First-principles data

W3Mo2Ru (Amm2, No. 38) | DFT-r2SCAN | volume: 15.6 Å³ per atom
delafossite CuInO2 (R-3m), (10-10) surface, 5.7 Å film | DFT-PBEsol | mean distance to the nearest neighbour: 1.870 Å | distance between the film's outermost nuclei: 5.179 Å | shortest distance between two atoms: 1.736 Å
Ca6AuMg (C2/m, No. 12) | SevenNet-l3i5 (machine-learned potential) | volume: 34.6 Å³ per atom
LiBeP (P4/nmm, No. 129) | DFT-PBE | lattice constant a: 3.615 Å | lattice constant c: 6.017 Å [measured: a = 3.617, c = 6.032 Å (anti-PbFCl type)]
Ti4SiPd (P-6m2, No. 187) | DFT-PBE | volume: 15.9 Å³ per atom
ordered GaTe0.25Se0.75 (P2/m, No. 10), two-dimensional structure, 1 layer | PBE+D3(BJ) (remark: doubtful) | electron affinity: 3.79 eV
α-Si3N4, O-for-N substitution (site 2 of 4), 1 in 16 | SCAN (remark: doubtful: it includes the strain energy of another functional's geometry) | substitution energy: 1.70 eV
Si3Ge2Sn (P3m1, No. 156), As-for-Ge substitution (next to 4 Si), under +1% of biaxial strain in the (0001) plane (on the ordered crystal's own axes), 1 in 8 | MS2 (remark: doubtful) | net spin moment of the cell: 0.323 μB | largest spin moment on one atom: 0.021 μB
RhCo4Ni2 (R3m, No. 160) | SevenNet-l3i5 (machine-learned potential) | shear modulus (Hill average): 81.54 GPa | Young's modulus (Hill average): 217.4 GPa | elastic constant C11: 366.3 GPa | elastic constant C12: 169.3 GPa | elastic constant C13: 128.9 GPa | elastic constant C33: 366.1 GPa
TiIrO4, (100)-oriented film, about 10 Å thick ({110} on the underlying tetragonal axes), with S for the outermost O | vdW-DF-C09 | calculated band gap: 0.00 eV
HfTiO4 (I-4m2), N substituting for O (next to 1 Hf and 2 Ti), 1 in 20 | DFT (LDA) | calculated gap between filled and empty levels: 0.648 eV
In3Ga2AlN6 (P3m1, No. 156), Fe-for-Ga substitution (site 2 of 2), 1 in 6 | DFT-PBEsol (remark: doubtful: the moment doesn't fit the electron count, so bands are partly filled on this k-mesh) | net spin moment of the cell: 4.875 μB | largest spin moment on one atom: 3.339 μB